Calculated properties

Formula, Symmetry, Case, Functional, Remark, Result, observed
C1 Cr3 V3, Fd-3m, -, r2SCAN meta-GGA, -, density 6.65 g cm⁻³; decomposition energy ΔEd (compound minus competing phases) 154 meV atom⁻¹; cohesive energy (E_coh) 4.68 eV per atom; Fermi-level density of states 0.24 per eV per atom, -
SrCaO2, P4/mmm, -, DD-r²SCANH with spin-orbit coupling, -, DD-r2SCANH minimum direct gap minus fundamental gap 0.00 eV, -
Al3 B1 C1, P6_3cm, -, r2SCAN meta-GGA, -, mean atomic volume 12.1 Å^3/atom, -
O3 Ti2, Immm, -, r2SCAN meta-GGA, -, E_f -3.16 eV per atom, "O3 Ti2 (α, R-3c): formation enthalpy -1520 kJ/mol (298 K)"
Mo1 Te4 W1(10-12) surface, P-6m2, -, r²SCAN+rVV10, may be polar, γ_surf 0.87 J m-2, -
Pt3 S2, R-3m, "wavelength: 633, thickness: 10", "r²SCAN, from the optical spectrum", -, Drude plasma energy ħω_p 4.17 eV, -
B7 P7 Si2(21-31) surface, R3m, -, r2SCAN meta-GGA, may be polar, γ_surf 1.91 J m-2, -
Tl4RuF6, R-3c, -, r2SCAN meta-GGA, -, net spin moment 0.00 μ_B/atom, -
chalcopyrite-type NaPN2, -, -, r2SCAN meta-GGA, -, net spin moment 0.00 μ_B/atom, -
Cu2Ag6Zn3Si2, P-43m, -, r2SCAN meta-GGA, -, shear modulus 40 GPa; modulus of elasticity 107 GPa, -
Al1 Ge8 Sb1(10-14) surface, R3m, -, r²SCAN+rVV10, -, γ_surf 1.08 J m-2, -
Cu1 I1(20-1) surface, C2/m, -, r²SCAN+rVV10, -, γ_surf 0.14 J m-2, -
Mg3 Ni2 Ti1, Fd-3m, -, "r²SCAN, from the Fermi surface", -, mean intraband plasma frequency 2.65 eV, -
Zn2HfSnN4, Pc, -, r2SCAN meta-GGA, -, bulk elastic modulus 153 GPa, -
KAgS, Cmcm, -, HSE06 hybrid DFT, -, calculated energy gap 2.58 eV, -
V5Si3, I4/mcm, -, r2SCAN meta-GGA, -, E_f -0.59 eV per atom, "formation enthalpy -400 kJ/mol, or -0.52 eV/atom (298 K)"
C3 Sc1 W2, P6_3/mmc, -, r2SCAN meta-GGA, -, "ωp,mid/ωp,max (principal values) 1; solar absorption efficiency of a flat surface 57 %; daylight transmittance at a film thickness of 10 nm 45 %; quasi-static Q_LSPR (−ε1/ε2) at 633 nm 0.00; optical reflectivity at a wavelength of 633 nm 31 %; polarization-dependent reflectance difference (633 nm) 1 points", -
ZnInAl3As4Se, R3m, temperature: 300, Boltzmann equation in r²SCAN, -, "isotropic average of the lattice thermal conductivity at 300 K at the r2SCAN level 15.4 W m-1 K-1; smallest eigenvalue of the κL tensor at 300 K (r2SCAN-BTE) 8.29 W m-1 K-1; max/min LTC anisotropy at 300 K (DFT-r2SCAN + BTE) 2.29; mean fractional phonon linewidth at T = 300 K from r²SCAN Boltzmann transport calculations 0.74 %; proportion of κL due to wave-like phonon tunnelling at 300 K (Boltzmann equation, r2SCAN) 0.58 %", -
C14 Laves phase YTc2(10-10) surface, -, -, r2SCAN meta-GGA, -, electron work function 3.11 eV, -
Ru4 Sn2 Ti1 Zr1, P4/mmm, -, HSE06 hybrid DFT, -, calculated energy gap 0.57 eV, -
NaSbTe2, R-3m, -, r²SCAN+rVV10, -, mean atomic volume 31.0 Å^3/atom, -
Ca1 Hf2 O5, P2_1/c, -, HSE06 hybrid DFT, -, calculated minimum direct energy gap 5.40 eV; calculated electronic band gap Eg with SOC included 5.36 eV; density 8.95 g cm⁻³; decomposition energy ΔEd (compound minus competing phases) 66 meV atom⁻¹, -
Se2 W1, P6_3mc, -, "an optimally tuned hybrid (PBE-based, with a spin-orbit correction)", -, excess of the minimum direct energy gap over Eg as predicted by the optimally tuned hybrid 0.28 eV, -
Al7 Ge16 Sr4, P-43n, -, r2SCAN meta-GGA, -, E_f -0.28 eV per atom, -